DFT results

Calculations on a surface Si atom (bonded to 2 F and 2 O; 1.5 Å below the surface's top heavy atom) of F/a-SiO2 at 4.1 F atoms nm⁻² with r2SCAN on r2SCAN+rVV10 geometries (remark: one small patch, and a learned potential made the glass; the surface is metastable, as it has a lower form) yield a net Bader charge of the silicon atom in the ground state of 3.25 e and a final-state partial charge on Si from Bader analysis, including the charge of the core hole of 3.57 e.

With r2SCAN on r2SCAN+rVV10 geometries, we obtain for a surface Si atom (bonded to 3 Si, and to F of the adsorbate; 0.3 Å below the adsorbate-free surface's top heavy atom) beside reacted SiF4 (split into F3Si (on Si) and F (on Si)) on bare Si(100) slab with p(2×2) dimer buckling (adsorbed at a surface density of 0.85 × 10¹⁴ per cm²) (remark: other products may be lower) a net Bader charge of the silicon atom in the ground state of 0.75 e and a final-state partial charge on Si from Bader analysis, including the charge of the core hole of -0.20 e.

Calculations on a defect pair of a H interstitial defect and an O interstitial defect (H_i–O_i) in beta-Si3N4 (P6_3/m) (charge +1, atom: Si with 4 N at 1.69 to 1.89 Å, 2.4 Å from the defect) with r2SCAN yield a net Bader charge on Si in the ground state of 3.06 e and a Bader charge difference Δq of Si (defective minus pristine crystal) of -0.02 e.

Calculations on a surface Si atom (bonded to 3 Co and 3 Si, and to C of the adsorbate; level with the adsorbate-free surface's top heavy atom; one of 2 alike) beside reacted AlEt3 (split into C2H5Al (on Co and Si) and 2 × C2H5 (on Si)) on clean Si-Co-Si trilayer-terminated CoSi2(111) (adsorbed at a surface density of 0.91 × 10¹⁴ per cm²) with r2SCAN on r2SCAN+rVV10 geometries (remark: other products may be lower) yield a net Bader charge of the silicon atom in the ground state of 1.00 e and a final-state partial charge on Si from Bader analysis, including the charge of the core hole of -0.07 e.